Within at 1064 nm, r²SCAN carried to HSE06's gap by Miller's rule, Cl9Li3Lu2 (P1) (wavelength: 1064) is found to have a largest phase-matched effective d at 1064 nm of 0.00 pm/V, a phase-matched d²/n³ at 1064 nm of 0.00 pm²/V², a powder's d at 1064 nm of 0.33 pm/V and a largest d for like polarisations at 1064 nm of 0.48 pm/V.
BKS6Si2 (P1) (wavelength: 1064) was studied in at 1064 nm, r²SCAN carried to HSE06's gap by Miller's rule, where its largest phase-matched effective d at 1064 nm equals 0.00 pm/V, its phase-matched d²/n³ at 1064 nm equals 0.00 pm²/V², its powder's d at 1064 nm equals 8.45 pm/V and its largest d for like polarisations at 1064 nm equals 14.44 pm/V.